Calculated properties

crystal	space group	case	functional	result
BaCu2P2	I4/mmm, #139	+2.4% equibiaxial strain in (100)	PET-OMat-S (machine-learned potential)	volume 20 Å³/atom
CrPt9Ag2	P4/mmm, #123	-	HISS	calculated band gap 0.0 eV
beta-SnS	Cmcm	+1.6% uniaxial strain along [010], other dimensions held	TASK	median energy of the optical transitions 3.803 eV
Zr2HgSn	P4/mmm, #123	-	HSE06	calculated band gap 0.0 eV
Tl2ZnSnSe4	I-42m, #121	-	SevenNet-0 (machine-learned potential)	volume 29 Å³/atom
MnCd2Bi3S6	C2/m, #12	same cell size and shape as MnCo2Bi3S6	r²SCAN	density of states within about 0.4 eV of the Fermi level 0.281 states/eV per atom; spin polarisation near the Fermi level -0.06 %; largest spin moment on one atom 2.811 μB
Mg3BN3	P4/mmm, #123	(001) plane strained biaxially by +2%, remaining dimensions unchanged	HSE06	onset of strong absorption (10 per μm) 4.651 eV; reflectance at 589 nm 12.33 %; refractive index at 589 nm 2.082; extinction coefficient at 589 nm 0.033; refractive index at 193 nm 2.370; extinction coefficient at 193 nm 0.504
Co4Fe3Ni	P-4m2, #115	P = 6 GPa	GGA-PBEsol	change in volume -2.614 %